First-principles data

* a-InGaZnO4 obtained at a quenching rate of 270 K ps⁻¹, O atom (bonded to 1 In, 1 Ga and 2 Zn; 3.59 Å from the defect) at an O vacancy (charge 0; the missing O was bonded to 2 In and 1 Ga; nearest metals In at 1.7 Å, In at 2.1 Å, Ga at 2.4 Å, Ga at 3.1 Å and Ga at 3.4 Å): LAK on r²SCAN geometries (remark: such values missed their lab check; a learned potential made the glass; the structure isn't a minimum in HSE06) ¹⁷O quadrupole coupling C_Q (eQV_zz/h) 4.07 MHz